DFT results

amorphous LaAlO3 network, one N2 molecule, single-cell bottleneck, center-to-nearest-atom distance 1.44 Å in the pristine glass, closest approach 2.56 Å between N and O / PBE0-D3(BJ) on r²SCAN+rVV10 geometries (remark: not checked against measurements; a learned potential made the glass; bonds of the glass change; what the saddle joins is unconfirmed; the barrier is only a lower bound for its path; a lower path may be missing; counted from a lower form of the glass; the top is approximate, as no saddle converged) / barrier to diffusion (highest point of the easiest path through the glass, relative to the lowest site) 2.42 eV